Calculations on a sulfur–oxygen defect pair (S<sub>O</sub>–O<sub>i</sub>) in monoclinic HfO<sub>2</sub> (#14) with hybrid DFT (HSE06) (remark: S_O–O_i(+6) has rearranged away from the named sites; S_O–O_i(+6) may not be converged; shallow levels aren't counted) yield a q<sub>max</sub> (most positive stable charge) of 6 e.